DFT results

wurtzite GaN in P6₃mc, No. 186, Mn–vacancy complex (Mn_Ga–Va_Ga), charge 0, spin 5/2, about Cs symmetry, nucleus: Ga with 4 N at 1.93 to 1.95 Å, 3.16 Å from the atom with the most spin, mean of 2 alike by HSE06 hybrid DFT (remark: may be spin-contaminated; the isotropic part lacks core polarization) → isotropic ⁶⁹Ga hyperfine coupling a 28.2 MHz, axial ⁶⁹Ga hyperfine coupling b (A∥ = a + 2b) 1.33 MHz